[N12] TiZrBa2O6 in Fm-3m, Zr-site Sc, 1 in every 4 substituted (remark: doubtful: it includes the strain energy of another functional's geometry): substitution energy = 2.31 eV
[HSE06+SOC] Mn2SCl2 in C2/m: calculated largest eigenvalue gap in the neighborhood of the Fermi level = 3.852 eV, calculated energy gap between occupied and unoccupied states = 3.852 eV, highest spin magnetic moment among all atomic sites = 4.505 Bohr magnetons, max. abs. orbital moment on a single atom = 0.001 Bohr magnetons
[TASK] Al4NiIr3Y2 in P-4m2, neutral antisite Ni on the Y sublattice, calculated in a cell of 30 atoms: density of electronic states g(E) within roughly 0.4 eV on either side of the Fermi level = 0.449 states/eV per atom
[SevenNet-l3i5 (machine-learned potential)] Al4Ni2PtRu in P4mm: polycrystalline shear modulus in the Voigt-Reuss-Hill approximation = 44.59 GPa, polycrystalline Young's modulus (Hill) = 123.2 GPa, elastic constant C11 = 215.9 GPa, elastic constant C12 = 158.4 GPa, elastic constant C13 = 150.9 GPa, elastic constant C33 = 208.4 GPa
[DFT-PBEsol] TiAg2K2S4 in P1: formation energy from the elements = -0.89 eV per atom
[GAM] AlCo3Sc2, (10-10)-oriented film, ~9 Å thick, indexed on the ordered crystal's axes, outermost Co replaced by Ir: calculated bandgap = 0.00 eV
[DFT-HSE06] Ag6RbCsTeS3 in Cm: compression modulus = 10 GPa
[PET-MAD-S 1.6 (machine-learned potential)] Ta4GaTeSe3S4 in R3m: compression modulus = 63 GPa
[rVV10] CdZn2Se3 in P21/m, sheet, 2 layers: E_vac − E_CBM = 4.43 eV
[RPA@PBEsol] Co2MnTi in P4/mmm (remark: doubtful: it includes the strain energy of another functional's geometry): enthalpy of mixing ΔH_mix from the Pm-3m end members TiCo and MnCo = -87.44 meV per atom
[rVV10] NiSe in P-3m1, neutral Ni-site vacancy, calculated in a cell of 36 atoms: density of electronic states g(E) within roughly 0.4 eV on either side of the Fermi level = 0.940 states/eV per atom
[DFT-HSE06] RuLi3O4 in P2/c, neutral Li-site vacancy (site 1 of 3), calculated in a cell of 32 atoms: calculated largest eigenvalue gap in the neighborhood of the Fermi level = 1.454 eV, calculated energy gap between occupied and unoccupied states = 1.454 eV, net μ_spin per cell = 1 Bohr magnetons, highest spin magnetic moment among all atomic sites = 1.713 Bohr magnetons
[DFT-r2SCAN] Zn5Cu6Ge in P2/m: lattice parameter a = 4.412 Å, lattice parameter b = 5.418 Å, length of lattice vector c = 6.545 Å
[N12] AlRbS2 in Ama2, (110) facet, slab thickness = 7.8 Å: VBM depth below vacuum = 5.08 eV
[rVV10] Bi5SbS4Te5 in P3m1, S-site As (site 1 of 4), 1 in every 12 substituted: lattice parameter a = 4.292 Å, length of lattice vector c = 29.46 Å, average distance from the impurity site to the 3 nearest atoms = 2.905 Å, volume change per atom = -0.389 %
[DFT (LDA)] L12 Rh3Nb, (111) facet, slab thickness = 4.4 Å: work function φ = 5.17 eV
[SG4] Zr4Hf4Sc3 in P-1, neutral Sc-site vacancy (next to 5 Hf, 2 Sc and 5 Zr), 44-atom host supercell, chemical potentials taken from the elemental phases (remark: doubtful: it includes the strain energy of another functional's geometry): formation energy E_f = 2.29 eV
[DFT-HSE06] Al4GaLa2Si in Amm2 (remark: doubtful): density of electronic states g(E) within roughly 0.4 eV on either side of the Fermi level = 0.226 states/eV per atom, enthalpy of mixing ΔH_mix from the Amm2 end members La2GaAl5 and La2GaSi5 = -32.56 meV per atom
[DFT-PBEsol] Ga2Co2Y in I4/mmm, Y-site Ta, 1 in every 5 substituted: density of electronic states g(E) within roughly 0.4 eV on either side of the Fermi level = 0.773 states/eV per atom
[DFT-HSE06] Sc2HfIr9 in P4/mmm, neutral Hf-on-Ir antisite (site 2 of 4), 24-atom cell: density of electronic states g(E) within roughly 0.4 eV on either side of the Fermi level = 0.591 states/eV per atom
[DFT-r2SCAN] Rh5MnSc2B2 in P4/mbm, Mn-site vanadium, 1 in every 4 substituted (remark: not the ground state): lattice parameter a = 9.312 Å, length of lattice vector c = 3.054 Å, average distance from the impurity site to the 8 nearest atoms = 2.581 Å, volume change per atom = -0.133 %
[DFT-PBEsol] Ag2In9Pb in Cm, close pair: density of electronic states g(E) within roughly 0.4 eV on either side of the Fermi level = 0.425 states/eV per atom
[DFT-r2SCAN] SnSi3CGe3 in R3m: density of electronic states g(E) within roughly 0.4 eV on either side of the Fermi level = 0.034 states/eV per atom
[r2SCAN+rVV10] Co2AsO4Cl in P2_1/m, As-site Si, 1 in every 4 substituted: net μ_spin per cell = 25 Bohr magnetons, highest spin magnetic moment among all atomic sites = 2.722 Bohr magnetons
[r2SCAN+SOC] Zn2CdSTeSe in I2_12_12_1 (remark: doubtful: it includes the strain energy of another functional's geometry): formation energy from the elements = -0.56 eV per atom
[DFT-r2SCAN] Ni2Pd2Pt4Fe2CoMn in Pm: cell volume per atom = 13.7 Å³ per atom
[SG4] Ba2Au3 in Cmcm: density of electronic states g(E) within roughly 0.4 eV on either side of the Fermi level = 0.493 states/eV per atom
[DFT (LDA)] Zn2AgCu3Si2S8 in C2 (remark: doubtful: it includes the strain energy of another functional's geometry): enthalpy of mixing ΔH_mix from the I-4 end members Cu2ZnSiS4 and Ag2ZnSiS4 = 15.08 meV per atom
[MGGAC] AlGa2P3 in Cc: calculated largest eigenvalue gap in the neighborhood of the Fermi level = 2.301 eV, calculated energy gap between occupied and unoccupied states = 2.301 eV
[PET-MAD-S 1.6 (machine-learned potential)] RuBaP in P4/nmm: lowest ω_opt(Γ) (< 0 if imaginary) = 61.08 cm⁻¹
[DFT-r2SCAN] NbCuSe2 in P63mc, (11-20) surface, 8.8 Å film: ⟨d_NN⟩ = 2.407 Å, slab thickness between the outermost nuclei = 7.834 Å, minimum interatomic distance = 2.325 Å
[r2SCAN+rVV10] Ta3HfC2 in P6_3/mmc, neutral O in an interstitial position, calculated in a cell of 48 atoms: density of electronic states g(E) within roughly 0.4 eV on either side of the Fermi level = 0.498 states/eV per atom